First-principles data

Calculations on the reaction HfCl4 → HfCl3* + Cl* at a full inhibitor layer of (dimethylamino)trimethylsilane (bound by SiMe3(NMe2) → SiC3H9* + C2H6N*; 1.1 per nm²), less one molecule per cell, on molybdenum (110) surface with an ordered (2×1) oxygen adlayer in three-fold hollows at half-monolayer coverage (1.82 nm² periodic slab, gas held at 10 Pa) with transition-state theory on optB88-vdW//r2SCAN+rVV10 (remark: not checked against measurements; from a constrained structure, not a true saddle; the product can fall back, so it assumes a further step that takes 1 s; with estimated vibrations) yield a log10 of the net turnover frequency in s⁻¹ at 150 °C, neglecting competing reactions of 1.6, a log10 of the net turnover frequency in s⁻¹ at 250 °C, neglecting competing reactions of 1.3 and a log10 of the net turnover frequency in s⁻¹ at 350 °C, neglecting competing reactions of 1.1.
With transition-state theory on optB88-vdW//r2SCAN+rVV10, we obtain for Mo(CO)6 adsorbed on a full inhibitor layer of butyltrihydroxysilane (bound by Si(nBu)(OH)3 → SiC4H11O3* + ½ H2; 5.6 per nm²) on clean TiN(100) (slab cell with a surface area of 1.78 nm²) (remark: not checked against measurements; with estimated vibrations) a log10(k_des/s⁻¹) for molecular desorption at 150 °C of 12.6.
With rev-vdW-DF2//r2SCAN+rVV10, we obtain for the reaction C4H7O2* + H2 → nPrCOOH + H* at a full inhibitor layer of butanoic acid (bound by nPrCOOH + OH* → C4H7O2* + H2O; 4.5 per nm²) on amorphous Al2O3 with 7.2×10¹⁴ OH/cm² (slab cell with a surface area of 1.11 nm²) (remark: r2SCAN+rVV10 missed its lab check on layers' densities and losses; one patch of a glass that a learned potential made; the reference surface relaxed to a lower form; the slab has a lower form) a reaction energy before product desorption, relative to the separated reactants of 1.21 eV, an overall reaction energy, separated reactants to separated products of 1.97 eV and a desorption energy of the gaseous by-product of 0.76 eV.
With r2SCAN+rVV10, we obtain for MoCl5 adsorbed on a full inhibitor layer of (3-aminopropyl)triethoxysilane (bound by APTES → SiC7H18NO2* + C2H5O*; 1.3 per nm²), less one molecule per cell, on bare W(110) (1.48 nm² cell) a d_min(Cl_molecule–W_surface) of 2.45 Å, a d_min(Mo_molecule–W_surface) of 2.70 Å, a precursor Mo height above the top non-hydrogen atom of the undisturbed layer of -2.4 Å and a q_Bader of the adsorbed molecule of -1.97 e.
With rev-vdW-DF2//r2SCAN+rVV10, we obtain for the reaction CCTBA → Co2(CO)5(C6H10)* + CO* (CCTBA = dicobalt hexacarbonyl tert-butylacetylene) at a full inhibitor layer of butanethiol (bound by BuSH → C4H9S* + ½ H2; 5.7 per nm²) on bare Ru(0001) surface (slab cell with a surface area of 1.57 nm²) (remark: not checked against measurements; a surface atom is drawn up, over an unknown barrier; from a constrained structure, not a true saddle; the inhibitors move aside, over an unknown barrier) a transition-state energy relative to the separated reactants of 5.37 eV, a barrier height measured from the adsorbed state of 5.97 eV and a ΔETS = ETS(with inhibitor) − ETS(without inhibitor), best site on each surface of 11.29 eV.
With r2SCAN+rVV10, we obtain for the reaction O-[C3H9Si]* + HfCl4 → O-HfCl3* + [C3H9Si]Cl at a full inhibitor layer of (dimethylamino)trimethylsilane (bound by SiMe3(NMe2) + H* → SiC3H9* + C2H7N; 3.1 per nm²), less one molecule per cell, on hydroxylated (-111) surface of monoclinic HfO2 with terminal and bridging OH coverages of 2.3 and 2.3 nm⁻², respectively (slab cell with a surface area of 1.31 nm²) (remark: not checked against measurements; the reference layer relaxed to a lower form) a transition-state energy relative to the separated reactants of -1.08 eV, a barrier height measured from the adsorbed state of 1.45 eV, a reaction energy before product desorption, relative to the separated reactants of -1.82 eV and an overall reaction energy, separated reactants to separated products of -1.31 eV.
Calculations on the reaction Ru(cymene)* + H2 → Ru(H2)* + cymene on amorphous MoO3 with 4.1 OH per nm² (a model of molybdenum's native oxide), carrying the product of Ru(cymene)(chd) → Ru(cymene)* + chd (slab cell with a surface area of 1.46 nm²) with rev-vdW-DF2//r2SCAN+rVV10 (remark: not checked against measurements; a lower path may exist; from a constrained structure, not a true saddle; includes a rearrangement of the surface; one patch of a glass that a learned potential made; the precursor's own reaction is doubtful) yield a barrier height measured from the adsorbed state of 1.26 eV.
With RPBE//r2SCAN+rVV10, we obtain for the reaction Hf(NMe2)4 → Hf(NMe2)3* + NMe2* (Hf(NMe2)4 = tetrakis(dimethylamido)hafnium) on bare Rh(111) surface (slab cell with a surface area of 0.99 nm²) (remark: r2SCAN+rVV10 missed its lab check on barriers; crowded by its periodic images; its electronic state is in doubt; r2SCAN+rVV10's magnetism here may be an artefact) a barrier height measured from the adsorbed state of 0.79 eV and a transition-state energy relative to the separated reactants of 1.12 eV.
Calculations on the reaction Ru(EtCp)2 → C14H17Ru* + H* (by C-H scission; Ru(EtCp)2 = bis(ethylcyclopentadienyl)ruthenium) at a full inhibitor layer of 1-hexene (bound by BuCHCH2 → C6H11* + ½ H2; 2.7 per nm²) on bare Cu(111) (1.48 nm² cell) with r2SCAN+rVV10 (remark: an unconfirmed saddle) yield a C–H distance between the reacting atoms in the transition state of 1.72 Å, a H–Cu distance between the reacting atoms in the transition state of 1.60 Å and a C–Cu distance between the reacting atoms in the transition state of 2.20 Å.
With transition-state theory on HSE06-D3(BJ)//r2SCAN+rVV10, we obtain for the reaction C4H9S* → C4H8 + SH* at a full inhibitor layer of butanethiol (bound by BuSH + OH* → C4H9S* + H2O; 5.5 per nm²) on (0001)-oriented wurtzite ZnO with a hydroxyl-terminated surface carrying 5.6 bridged OH groups/nm² (slab cell with a surface area of 1.44 nm²) (remark: r2SCAN+rVV10 missed its lab check on layers' densities and losses; the polar slab has an unscreened field) a log10 of the net turnover frequency in s⁻¹ at 150 °C, neglecting competing reactions of -19.1, a log10 of the net turnover frequency in s⁻¹ at 250 °C, neglecting competing reactions of -12.8, a log10 of the net turnover frequency in s⁻¹ at 350 °C, neglecting competing reactions of -8.5 and a log10 of the net turnover frequency in s⁻¹ at 450 °C, neglecting competing reactions of -5.3.
With transition-state theory on optB88-vdW//r2SCAN+rVV10, we obtain for the reaction O-H* + Mn(iPr-amd)2 → O-Mn(iPr-amd)* + HiPr-amd (Mn(iPr-amd)2 = bis(N,N'-diisopropylacetamidinato)manganese) at a full inhibitor layer of (dimethylamino)trimethylsilane (bound by SiMe3(NMe2) + H* → SiC3H9* + C2H7N; 2.8 per nm²) on amorphous SiO2 with 4.1×10¹⁴ OH/cm² (1.45 nm² periodic slab, gas held at 10 Pa) (remark: not checked against measurements; a higher saddle may lie on the way; one patch of a glass that a learned potential made; the slab has a lower form; with estimated vibrations) an Arrhenius Ea of the reaction from the adsorbed state at 250 °C of 3.17 eV, a log10 of the surface reaction rate constant relative to the adsorbed state, k in s⁻¹, T = 250 °C of -21.3, a log10 of the backward rate constant (s⁻¹) at 250 °C of -0.1 and a log10 of the reaction probability per surface collision at 250 °C of -29.9.
Calculations on H2 adsorbed on product state of O-H* + RuCpEt(CO)2 → O-Ru(C5H5)(CO)2* + C2H6 on amorphous Ta2O5 with 4.7 OH per nm² (1.27 nm² periodic slab, gas held at 10 Pa) with transition-state theory on optB88-vdW//r2SCAN+rVV10 (remark: not checked against measurements; one patch of a glass that a learned potential made; the slab has a lower form) yield a lg θeq for molecular adsorption at 250 °C, with no reactions considered of -7.7.
With optB88-vdW//r2SCAN+rVV10, we obtain for methoxo(methyl)bis(methylcyclopentadienyl)hafnium adsorbed on Si3N4 (amorphous, 4.3 F and 4.3 NH per nm² of surface) (slab cell with a surface area of 1.16 nm²) (remark: not checked against measurements; one patch of a glass that a learned potential made; the slab has a lower form) a molecular adsorption energy (negative if bound) of -1.21 eV.
With rev-vdW-DF2//r2SCAN+rVV10, we obtain for the reaction MoO2Cl2 → MoO2Cl2* (between the inhibitors) at a full inhibitor layer of 3-hexyne (bound by hexyne + H* → C6H11*; 2.8 per nm²), less one molecule per cell, on w-CoO(0001) with a bridging OH density of 5.7 × 10¹⁴ cm⁻² (Co native oxide model) (slab cell with a surface area of 1.40 nm²) (remark: not checked against measurements; a lower path may exist; a surface atom is drawn up, over an unknown barrier; the reference layer relaxed to a lower form; the top may be a constrained point on the way into the layer; this method nearly closes the oxide's gap) a transition-state energy relative to the separated reactants of -0.14 eV and a barrier height measured from the adsorbed state of 1.83 eV.
With rev-vdW-DF2//r2SCAN+rVV10, we obtain for the reaction Si-H* + Hf(NEtMe)4 → Si-Hf(NEtMe)3* + HNEtMe (Hf(NEtMe)4 = tetrakis(ethylmethylamido)hafnium) on H-passivated Si(110) with a single H bonded to every outermost Si atom (slab cell with a surface area of 1.25 nm²) (remark: r2SCAN+rVV10 missed its lab check on barriers; a higher saddle may lie on the way) a transition-state energy relative to the separated reactants of -0.01 eV.
Calculations on the reaction [C2H3O2]* + MoO2Cl2 → Cl* + [C2H3O2]MoO2Cl* at a full inhibitor layer of acetic acid (bound by AcOH → C2H3O2* + ½ H2; 7.2 per nm²) on bare Pt(111) surface (slab cell with a surface area of 1.67 nm²) with r2SCAN+rVV10 (remark: not checked against measurements) yield a transition-state energy relative to the separated reactants of 0.95 eV and a barrier height measured from the adsorbed state of 1.57 eV.
With r2SCAN+rVV10, we obtain for the reaction [C6H6N]* + MoCl5 → Cl* + [C6H6N]MoCl4 at a full inhibitor layer of aniline (bound by aniline + OH* → C6H6N* + H2O; 3.3 per nm²), less one molecule per cell, on OH-terminated hexagonal La2O3(0001) at a coverage of 10.0 OH nm⁻² (slab cell with a surface area of 1.20 nm²) (remark: not checked against measurements; the slab has a lower form; the surface has many forms, and lower ones may exist) a transition-state energy relative to the separated reactants of -1.29 eV and an overall reaction energy, separated reactants to separated products of -1.39 eV.
Calculations on the reaction Si3H8 → SiH(SiH3)2* + H* on bare Si0.5Ge0.5(100), with buckled dimers (p(2×2)) (1.22 nm² cell) with optB88-vdW//r2SCAN+rVV10 (remark: r2SCAN+rVV10 missed its lab check on barriers; a lower path may exist; one random arrangement of the alloy) yield a barrier height measured from the adsorbed state of 0.43 eV and a transition-state energy relative to the separated reactants of -0.40 eV.
Calculations on bis(tert-butylimido)bis(dimethylamido)molybdenum adsorbed on bare Co(0001) surface (slab cell with a surface area of 1.47 nm²) with r2SCAN+rVV10 yield a molecular adsorption energy (negative if bound) of -2.84 eV.
Calculations on the reaction O-H* + Hf(MeCp)2Me(OMe) → O-Hf(MeCp)2Me* + MeOH (Hf(MeCp)2Me(OMe) = methoxo(methyl)bis(methylcyclopentadienyl)hafnium) on amorphous InGaZnO4 with 6.9×10¹⁴ OH/cm² (1.16 nm² periodic slab, gas held at 10 Pa) with transition-state theory on optB88-vdW//r2SCAN+rVV10 (remark: r2SCAN+rVV10 missed its lab check on sticking probabilities; one patch of a glass that a learned potential made; the slab has a lower form; with estimated vibrations) yield a log10 of the net turnover frequency in s⁻¹ at 150 °C, neglecting competing reactions of 4.1, a log10 of the net turnover frequency in s⁻¹ at 250 °C, neglecting competing reactions of 4.1, a log10 of the net turnover frequency in s⁻¹ at 350 °C, neglecting competing reactions of 4.0 and a log10 of the net turnover frequency in s⁻¹ at 450 °C, neglecting competing reactions of 3.7.
Calculations on the reaction hexyne → C6H9* + H* (by C-H scission, on the surface's metal atoms; hexyne = 3-hexyne) on bare cubic TaN(100), distorted (1.54 nm² cell) with r2SCAN+rVV10 (remark: this method missed its lab check on barriers; a structure isn't fully relaxed; the ideal slab's distortion is peculiar to this cell) yield a barrier height measured from the adsorbed state of 1.11 eV and a transition-state energy relative to the separated reactants of -1.36 eV.